Calculated properties

crystal & symmetry & theory & specific heat at constant volume at 298 K [J/g·K] \\
\hline
aluminum arsenide (AlAs) & - & DFT-r2SCAN & 0.430 \\
MnIn$_2$Se$_2$S$_2$ & C2 & r2SCAN+rVV10 & 0.322 \\
Na$_4$Ag$_2$AsP & Amm2 & DFT-r2SCAN & 0.462 \\
AlOF & Pnma & DFT-r2SCAN & 0.823 \\
Cu$_2$MgSiSe$_2$S$_2$ & Fmm2 & DFT-r2SCAN & 0.446 \\
Sr$_2$BiGaS$_5$ (strontium bismuth gallium sulfide) & Cmc2$_1$ & r2SCAN+rVV10 & 0.340 \\
AuAsO$_2$ & C2 & r2SCAN+rVV10 & 0.258 \\
LiCeO$_2$ (lithium cerium oxide) & P2$_1$/c & r2SCAN+U & 0.456 \\